ZnHfN (#25) was studied in r2SCAN, where its atomic volume equals 12.8 Å^3/atom.